Relaxed structures from a DFT study of a Si vacancy near the interface of SiO2 on Si(111)

They can include metastable forms and reference structures, such as a clean host or a free molecule. Learned potentials proposed many of the starting structures, and made any amorphous part.

A periodic cell (H12O170Si363, charge -1, net moment 1 μB), relaxed in HSE06:
545
Lattice="11.5491 13.3358 0 -11.5491 13.3358 0 -0.2515 0.7446 30.4363" pbc="T T T"
Si -2.018 3.612 0.567
Si -2.015 16.951 0.558
Si -0.12 0.27 0.705
Si 1.946 3.447 0.747
Si 0.017 6.894 0.725
Si 3.743 6.928 0.727
Si -5.972 10.319 0.72
Si -1.981 10.253 0.682
Si 1.834 10.276 0.743
Si 5.59 10.328 0.702
Si -3.965 13.541 0.654
Si 7.592 13.537 0.663
Si -0.123 13.617 0.71
Si 0.012 20.23 0.746
Si -1.979 23.584 0.695
Si -7.785 13.721 0.794
Si 3.764 13.726 0.807
Si 1.943 16.786 0.768
Si -5.889 16.928 0.836
Si 5.66 16.928 0.846
Si 3.742 20.265 0.751
Si 1.832 23.599 0.758
Si -3.939 6.845 0.858
Si -3.943 20.184 0.853
Si -0.099 2.497 1.445
Si -3.978 9.159 1.361
Si 7.575 9.159 1.373
Si -3.912 15.797 1.405
Si 7.637 15.794 1.413
Si 1.886 5.716 1.48
Si -1.945 5.796 1.49
Si -0.075 9.13 1.495
Si 3.738 9.146 1.528
Si -9.712 12.512 1.456
Si -5.894 12.515 1.517
Si -2.027 12.471 1.474
Si 1.835 12.52 1.458
Si 5.659 12.518 1.52
Si 9.526 12.466 1.484
Si -0.104 15.841 1.462
Si -1.952 19.131 1.494
Si 1.882 19.055 1.505
Si -0.076 22.461 1.521
Si -7.824 9.138 1.569
Si 5.651 19.149 1.592
Si -5.901 19.15 1.582
Si -7.743 15.83 1.764
Si 3.807 15.834 1.78
Si -0.095 2.484 3.823
Si -1.98 5.794 3.845
Si 1.853 5.771 3.844
Si -3.961 9.145 3.761
Si -0.098 9.137 3.843
Si 7.601 9.146 3.778
Si -9.723 12.486 3.829
Si -2.026 12.477 3.832
Si 1.829 12.496 3.83
Si 9.529 12.47 3.841
Si -3.922 15.799 3.795
Si -0.099 15.829 3.843
Si 7.63 15.799 3.801
Si -7.822 9.125 3.92
Si 3.757 9.144 3.874
Si -5.885 12.482 3.87
Si 5.675 12.489 3.873
Si -1.983 19.127 3.852
Si 1.846 19.103 3.874
Si 5.663 19.149 3.924
Si -5.884 19.153 3.914
Si -0.098 22.46 3.873
Si -7.779 15.814 4.051
Si 3.773 15.818 4.067
Si -3.926 4.691 4.607
Si -0.075 4.688 4.648
Si -2.038 8.033 4.599
Si 1.827 8.012 4.608
Si 5.694 8.05 4.649
Si -3.949 11.351 4.602
Si -0.095 11.371 4.613
Si 3.745 11.376 4.645
Si 7.605 11.354 4.619
Si -2.014 14.699 4.627
Si 9.541 14.696 4.621
Si -3.93 18.025 4.605
Si -2.033 21.358 4.631
Si -0.093 24.696 4.627
Si 3.758 4.715 4.723
Si -5.864 8.046 4.653
Si -7.813 11.366 4.654
Si -9.743 14.689 4.668
Si -5.827 14.69 4.675
Si 1.806 14.696 4.681
Si 5.728 14.695 4.688
Si -0.083 18.03 4.682
Si 3.757 18.051 4.747
Si 1.797 21.322 4.694
Si -3.931 4.701 6.967
Si -0.084 4.697 6.995
Si 3.754 4.709 7.046
Si -5.875 8.038 7.008
Si -2.034 8.034 6.97
Si 1.823 8.029 6.958
Si 5.694 8.042 7.007
Si -3.944 11.344 6.961
Si -7.814 11.354 7.012
Si -0.1 11.376 6.972
Si 3.755 11.372 7.006
Si 7.615 11.35 6.982
Si -9.74 14.685 7.023
Si -5.849 14.681 7.015
Si -2.022 14.701 6.99
Si 1.812 14.695 7.036
Si 5.712 14.691 7.03
Si 9.536 14.696 6.982
Si -3.937 18.032 6.963
Si -0.099 18.033 7.038
Si -2.031 21.349 7.012
Si -0.101 24.691 6.986
Si 3.753 18.043 7.074
Si 1.764 21.313 7.074
Si 1.817 10.251 7.75
Si -2.014 3.588 7.757
Si 1.827 3.581 7.788
Si -3.95 6.92 7.781
Si -0.098 6.929 7.755
Si 3.748 6.943 7.761
Si -5.869 10.26 7.779
Si -2.015 10.255 7.766
Si 5.689 10.263 7.789
Si -7.796 13.581 7.789
Si -3.93 13.556 7.76
Si -0.114 13.584 7.803
Si 3.762 13.596 7.798
Si 7.629 13.568 7.784
Si 11.438 13.569 7.799
Si -5.852 16.918 7.754
Si -2.03 16.927 7.777
Si 1.823 16.921 7.819
Si 5.706 16.927 7.776
Si -3.946 20.241 7.801
Si 3.743 20.268 7.814
Si -2.015 23.577 7.791
Si 1.804 23.56 7.784
Si -0.178 20.208 7.948
Si -2.013 3.596 10.105
Si 1.831 3.587 10.13
Si -3.959 6.926 10.147
Si -0.095 6.935 10.114
Si 3.718 6.944 10.097
Si -5.871 10.25 10.134
Si -2.008 10.263 10.131
Si 1.812 10.254 10.103
Si 5.704 10.258 10.147
Si -3.949 13.531 10.101
Si 7.623 13.569 10.134
Si -5.844 16.919 10.091
Si -2.057 16.919 10.129
Si 5.713 16.929 10.118
Si 1.785 23.535 10.136
Si -7.801 13.578 10.152
Si -0.117 13.598 10.161
Si 3.766 13.602 10.163
Si 11.434 13.567 10.155
Si 1.818 16.93 10.165
Si -3.973 20.227 10.171
Si 3.719 20.254 10.157
Si -2.012 23.573 10.158
Si -0.267 20.149 10.394
Si -3.938 15.741 10.843
Si -0.102 2.475 10.886
Si -2.01 5.825 10.887
Si 1.827 5.816 10.9
Si -0.099 9.143 10.94
Si -3.929 9.16 10.916
Si 3.748 9.164 10.868
Si -9.735 12.431 10.894
Si -5.867 12.462 10.926
Si 1.821 12.47 10.886
Si 5.697 12.479 10.94
Si -7.768 15.836 10.873
Si -0.126 15.834 10.92
Si 7.634 15.797 10.89
Si 3.782 15.853 10.902
Si -5.936 19.147 10.862
Si 5.657 19.14 10.925
Si -3.926 22.464 10.947
Si 3.744 22.481 10.896
Si -2.034 12.475 10.958
Si 9.516 12.458 10.973
Si 1.8 19.141 10.982
Si -0.131 22.429 11.012
Si -2.294 18.976 11.287
Si -0.073 2.494 13.226
Si -1.946 5.841 13.234
Si -7.773 9.181 13.233
Si 3.775 9.175 13.203
Si -9.715 12.45 13.237
Si 1.828 12.486 13.228
Si 7.668 15.804 13.236
Si -7.719 15.892 13.214
Si -3.848 15.888 13.17
Si 3.82 15.892 13.248
Si -5.792 19.151 13.198
Si 1.909 5.833 13.257
Si -3.9 9.185 13.275
Si -0.09 9.151 13.316
Si -5.822 12.526 13.286
Si -2.037 12.527 13.328
Si 5.725 12.483 13.302
Si 9.514 12.482 13.344
Si -0.095 15.967 13.259
Si 5.696 19.142 13.28
Si 1.86 19.156 13.332
Si -3.815 22.435 13.307
Si -0.122 22.448 13.378
Si -3.599 18.238 13.5
Si -9.646 14.719 13.823
Si 1.858 14.766 13.827
Si -3.867 4.706 13.931
Si -5.839 8.061 13.944
Si 5.723 8.06 13.896
Si -0.02 4.713 14.018
Si 1.884 8.053 14.034
Si -7.757 11.395 14.027
Si 3.768 11.383 14.01
Si 5.725 14.742 14.021
Si -5.784 14.799 13.973
Si -0.192 18.243 14.005
Si -2.023 8.028 14.123
Si -0.113 11.398 14.055
Si 9.583 14.727 14.108
Si -1.963 14.782 14.081
Si -7.718 18.085 14.137
Si -1.959 21.149 14.127
Si 1.887 21.394 14.059
Si -0.107 24.703 14.081
Si 7.614 11.32 14.171
Si -3.943 11.383 14.17
Si 3.779 18.08 14.199
Si -3.699 18.136 15.948
Si -9.594 14.708 16.103
Si 1.944 14.717 16.105
Si -3.831 4.676 16.243
Si 5.725 8.07 16.208
Si -5.835 8.067 16.258
Si -5.775 14.805 16.305
Si 0.043 18.096 16.325
Si 0.02 4.728 16.367
Si 1.906 8.06 16.387
Si -7.779 11.393 16.375
Si -0.162 11.395 16.412
Si 3.753 11.367 16.354
Si 5.736 14.764 16.364
Si 1.91 21.409 16.411
Si -0.151 24.726 16.432
Si -2.053 7.968 16.517
Si -1.927 14.804 16.474
Si 9.627 14.762 16.497
Si -2.007 21.332 16.498
Si 7.574 11.343 16.585
Si -3.982 11.367 16.587
Si -7.717 18.102 16.571
Si 3.801 18.091 16.634
Si -11.45 13.65 17.048
Si 3.809 13.608 17.009
Si -7.697 13.651 16.998
Si 0.08 13.665 17.037
Si -5.615 17.075 16.957
Si 1.876 3.473 17.133
Si -4.078 6.81 17.146
Si 1.78 10.301 17.075
Si -3.903 13.683 17.146
Si 1.842 16.817 17.146
Si -1.89 17.098 17.149
Si -4.023 20.187 17.058
Si 1.8 23.651 17.1
Si -1.9 3.698 17.226
Si -0.013 6.949 17.151
Si 5.582 10.175 17.237
Si 7.635 13.652 17.157
Si 5.828 16.997 17.155
Si 0.001 20.291 17.181
Si 3.897 7.079 17.264
Si -5.964 10.186 17.265
Si -2.045 10.192 17.289
Si 3.878 20.415 17.304
Si -2.03 23.53 17.308
H 3.746 13.638 18.488
H -7.74 13.712 18.477
O -10.977 13.827 18.628
O 0.555 13.82 18.621
O -5.23 17.299 18.561
O -4.563 19.854 18.608
O 1.591 3.012 18.714
O -4.617 6.487 18.698
O 1.653 10.324 18.708
O 1.554 16.348 18.724
O 1.685 23.687 18.734
O -4.1 13.873 18.775
O 7.459 13.863 18.784
O 6.171 17.231 18.763
O -1.824 17.327 18.795
O -1.795 3.93 18.867
O 4.176 7.457 18.874
O -6.263 9.873 18.88
O 5.276 9.864 18.852
O -2.006 9.975 18.938
O 4.166 20.808 18.908
O -1.995 23.342 18.96
Si 0.201 6.838 19.478
Si -10.313 14.992 19.531
Si 1.216 14.985 19.528
Si -4.908 18.557 19.539
Si 0.235 20.188 19.499
Si 6.587 18.531 19.642
H 1.245 5.855 19.845
Si 4.572 8.743 19.814
Si -6.973 8.754 19.845
H 1.292 19.222 19.875
O -1.254 6.287 20.033
O 0.639 8.294 20.098
Si 1.644 9.575 20.127
O -3.561 11.693 20.101
O 7.995 11.71 20.15
Si -3.508 13.301 20.144
O -1.211 19.625 20.061
O 0.657 21.653 20.115
Si -2 4.845 20.197
Si 8.053 13.316 20.163
Si -1.987 18.195 20.16
Si 1.659 22.933 20.15
O -1.996 13.805 20.342
O 9.564 13.829 20.349
O -8.985 14.433 20.264
O 2.551 14.437 20.259
Si -2.631 10.402 20.363
O -3.576 18.322 20.413
Si -2.626 23.748 20.386
O -3.59 4.943 20.454
O 3.175 9.209 20.482
O 3.189 22.571 20.52
O -6.167 18.693 20.577
O 0.166 1.932 20.706
O 0.147 15.252 20.705
O 5.339 18.726 20.672
O -5.982 8.503 21.126
O 5.56 8.505 21.101
O -3.532 9.262 21.061
O -3.536 22.602 21.061
O 1.152 10.652 21.216
O 1.157 24.009 21.236
O -1.463 10.735 21.404
O -4.344 13.83 21.386
O 7.218 13.876 21.391
Si -0.886 14.238 21.419
Si 10.679 14.256 21.424
O -1.461 24.069 21.437
O -1.399 4.176 21.52
O -1.421 17.467 21.47
O -6.776 14.726 21.561
O 4.768 14.735 21.552
Si -8.373 14.796 21.702
Si 3.171 14.806 21.693
O -0.123 12.909 21.919
O -0.123 26.256 21.928
Si -4.808 9.161 22.05
Si 6.728 9.163 22.036
Si -0.088 11.299 21.999
Si -0.087 24.645 22.019
O -8.832 16.287 22.141
O 2.72 16.301 22.131
Si -6.319 18.827 22.19
Si 5.204 18.853 22.278
Si -5.505 14.21 22.394
Si 6.041 14.231 22.391
O 1.422 6.77 22.555
O -5.226 10.613 22.626
O 6.31 10.614 22.615
O -1.498 15.117 22.641
O 10.075 15.136 22.65
O -4.896 19.427 22.64
O 1.408 20.169 22.592
O -4.899 6.088 22.691
O 3.969 6.406 22.689
O 2.649 13.784 22.845
Si -1.112 16.691 22.834
O 3.957 19.784 22.765
Si -1.096 3.371 22.868
H 0.637 7.173 22.924
O -8.897 13.773 22.851
O -6.382 17.418 22.983
H 0.623 20.575 22.958
O 5.125 17.445 23.069
O 0.425 16.817 23.221
O 0.44 3.508 23.26
O -5.948 12.965 23.289
O 5.61 12.975 23.276
O -4.414 8.396 23.443
O -4.941 15.322 23.403
O 6.591 15.345 23.405
O -4.44 21.728 23.429
Si 2.002 3.397 23.528
O 0.028 10.848 23.533
Si 1.984 16.738 23.511
Si 2.598 6.324 23.575
Si 2.566 19.684 23.613
O 0.031 24.195 23.553
Si -5.5 11.559 23.897
Si 6.05 11.567 23.885
Si -4.512 6.891 24.019
Si -4.523 20.215 23.983
O -1.868 4.011 24.118
O 2.518 4.8 24.076
Si -5.556 16.617 24.112
O -1.869 17.354 24.083
O 2.461 18.149 24.068
Si 5.983 16.619 24.155
Si -9.282 14.038 24.408
Si 2.263 14.049 24.402
O -3.12 6.321 24.648
O 2.319 15.64 24.647
O -3.128 19.656 24.615
O -10.795 13.585 24.68
O 0.751 13.594 24.677
O -9.225 15.627 24.659
O -6.726 11.056 24.813
O 4.822 11.072 24.801
O -4.333 17.398 24.789
O 7.214 17.399 24.819
Si 0.727 10.582 24.949
O -4.219 11.741 24.883
O 7.336 11.748 24.868
H -1.692 13.1 24.894
H 9.859 13.092 24.889
O 2.389 7.152 24.968
O 2.305 10.886 24.954
Si -2.906 18.091 25.043
O -5.745 19.948 25.037
O 2.375 20.482 25.02
Si 0.725 23.919 24.97
O 2.305 24.213 24.973
Si -2.907 4.754 25.071
O 5.808 19.973 25.066
O 0.594 9.017 25.271
O -6.558 16.239 25.322
O 0.585 22.357 25.297
O -8.24 13.251 25.357
O 3.304 13.261 25.352
O 5.004 16.208 25.37
Si -7.998 11.669 25.595
Si 3.548 11.678 25.584
Si -0.435 13.056 25.637
Si -0.438 26.392 25.639
O 0.006 11.537 26.033
Si 1.483 7.928 26.062
Si 1.47 21.271 26.1
O 0.007 24.878 26.053
Si -4.01 11.973 26.473
Si 7.534 11.976 26.462
O -2.452 4.631 26.618
O -2.454 17.969 26.593
Si -5.814 19.603 26.623
Si 5.731 19.611 26.647
O 0.354 7.133 26.94
O -2.611 11.288 26.913
O 8.934 11.305 26.922
O -4.011 13.539 26.852
O 7.507 13.541 26.851
Si -6.476 16.595 26.897
Si 5.077 16.596 26.937
O -0.572 13.946 26.966
O 10.965 13.964 26.954
O -5.762 18.043 27.025
O 5.784 18.05 27.04
O 0.342 20.471 26.969
O -4.508 7.018 27.18
O 2.476 8.578 27.164
O -7.782 11.461 27.187
O 3.764 11.461 27.176
O -4.511 20.356 27.161
O 2.465 21.922 27.199
O 4.369 6.804 27.259
O -5.184 11.274 27.305
O 6.36 11.256 27.271
O 4.363 20.141 27.285
O -7.92 16.645 27.593
O 3.629 16.658 27.621
O -5.644 15.45 27.658
O 5.912 15.468 27.719
O -0.62 3.14 27.823
O -0.913 9.367 27.793
O 8.479 15.74 27.821
O -3.085 15.759 27.822
O -0.626 16.473 27.792
O -0.925 22.707 27.804
Si -2.132 3.698 27.903
O -9.984 15.105 27.938
O 1.565 15.115 27.946
Si -2.133 17.043 27.886
Si 3.759 8.081 28.012
O -6.662 9.232 28.015
O 4.88 9.233 28.019
Si -6.539 10.837 28.021
Si 5.01 10.837 28.006
Si -4.262 14.691 27.954
Si 7.291 14.686 27.968
Si 3.758 21.423 28.033
Si -0.031 1.649 28.057
O -2.068 7.043 28.076
Si -0.631 7.78 28.062
Si -2.234 10.26 28.099
Si -0.032 14.989 28.055
O -2.082 20.384 28.088
Si -0.646 21.122 28.083
Si -2.245 23.603 28.103
O -3.484 22.567 28.244
Si -3.564 7.615 28.304
O -3.47 9.224 28.257
Si -3.579 20.958 28.295
Si -8.858 15.967 28.706
Si 2.684 15.974 28.725
O -2.335 4.422 29.342
O -2.317 17.764 29.331
O -0.458 1.062 29.498
O 0.007 7.604 29.528
O 3.378 7.687 29.519
O -2.079 11.084 29.474
O -6.516 11.321 29.55
O 5.065 11.339 29.529
O -4.282 14.092 29.45
O 7.293 14.076 29.46
O -0.464 14.425 29.503
O -0.007 20.948 29.548
O 3.384 21.041 29.544
O -2.087 24.413 29.486
O 1.992 3.81 29.591
O -8.04 14.909 29.632
O 3.503 14.915 29.646
O 1.981 17.15 29.611
O -4.244 7.211 29.692
H 1.6 10.986 29.687
O -4.262 20.56 29.684
H 1.6 24.291 29.703
H -6.3 17.683 29.792
H 5.246 17.684 29.803
